Calculated properties

Task: estimate the HSE06 hybrid DFT result for a vacancy–Li defect pair (V_N–Li_Al) in wurtzite AlN [P63mc] (charge 0, spin 1/2, about Cs symmetry, nucleus: Al with 3 N at 1.82 to 1.84 Å, 3.45 Å from the atom with the most spin).
Answer: quadrupole coupling constant C_Q(²⁷Al) 27.2 MHz, quadrupolar asymmetry parameter η_Q 0.09, ∫(ρ↑ − ρ↓) dV over the atom's Voronoi cell 0.145 electrons, net s-electron spin within the atom's projector augmented-wave sphere 0.001 electrons, site-projected net spin of p character (PAW sphere) 0.016 electrons and atomic d spin population ρ_d (PAW sphere) 0.006 electrons